DFT results

We ran r²SCAN on a neutral O interstitial in hexagonal La2O3 in P-3m1 (30-atom cell) and found that its largest atomic shift in the host crystal is 0.700 Å.
When a neutral Ar interstitial defect in Y6RuI10 in P-1 (34 atoms/cell) is calculated with r²SCAN, the largest atomic shift in the host crystal is 0.398 Å.
When a neutral N interstitial in WRu2Ni in P4/mmm (32-atom cell) is calculated with r²SCAN, the largest atomic shift in the host crystal is 0.181 Å.
When a neutral H interstitial defect in ScFe5Ga7 in Imm2 (26 atoms/cell) is calculated with r²SCAN, the largest atomic shift in the host crystal is 0.108 Å.